Computed values

PdCoMn₂ (space group Fm3̄m) by G0W0@PBEsol → electron lifetime at 2 eV (G0W0 on PBEsol) 4.4 fs, hot-electron inelastic scattering length at 2 eV by G0W0 starting from PBEsol 1.6 nm, hot-electron inelastic scattering length at 5 eV by G0W0 starting from PBEsol 0.9 nm, inelastic lifetime τ of 2 eV holes from PBEsol-based G0W0 2.8 fs, hole λ_inel (2 eV, G₀W₀ on PBEsol) 0.7 nm, λ_maj/λ_min for 2 eV electrons (G0W0/PBEsol) 12.4
NiCo₈Fe₄Mn₃ (space group Pm3̄m), start: PBEsol by G0W0@PBEsol → electron lifetime at 2 eV (G0W0 on PBEsol) 3.8 fs, hot-electron inelastic scattering length at 2 eV by G0W0 starting from PBEsol 1.0 nm, inelastic lifetime τ of 2 eV holes from PBEsol-based G0W0 3.6 fs, hole λ_inel (2 eV, G₀W₀ on PBEsol) 0.5 nm, hot-electron inelastic scattering length at 5 eV by G0W0 starting from PBEsol 1.1 nm, λ_maj/λ_min for 2 eV electrons (G0W0/PBEsol) 27.9
Mn3Ni2Zn (space group P4/mmm) by G0W0@PBEsol → electron lifetime at 2 eV (G0W0 on PBEsol) 2.5 fs, hot-electron inelastic scattering length at 2 eV by G0W0 starting from PBEsol 0.8 nm, hot-electron inelastic scattering length at 5 eV by G0W0 starting from PBEsol 0.9 nm, inelastic lifetime τ of 2 eV holes from PBEsol-based G0W0 3.3 fs, hole λ_inel (2 eV, G₀W₀ on PBEsol) 0.4 nm, λ_maj/λ_min for 2 eV electrons (G0W0/PBEsol) 19.9
Pt₂NiTi (space group P4/mmm), start: PBEsol by G0W0@PBEsol → electron lifetime at 2 eV (G0W0 on PBEsol) 3.0 fs, hot-electron inelastic scattering length at 2 eV by G0W0 starting from PBEsol 1.6 nm, inelastic lifetime τ of 2 eV holes from PBEsol-based G0W0 6.1 fs, hole λ_inel (2 eV, G₀W₀ on PBEsol) 1.6 nm, hot-electron inelastic scattering length at 5 eV by G0W0 starting from PBEsol 1.1 nm
MoON (space group P6̄m2), start: PBEsol by G0W0@PBEsol → electron lifetime at 2 eV (G0W0 on PBEsol) 5.0 fs, hot-electron inelastic scattering length at 2 eV by G0W0 starting from PBEsol 2.4 nm, inelastic lifetime τ of 2 eV holes from PBEsol-based G0W0 9.7 fs, hole λ_inel (2 eV, G₀W₀ on PBEsol) 4.6 nm, hot-electron inelastic scattering length at 5 eV by G0W0 starting from PBEsol 1.1 nm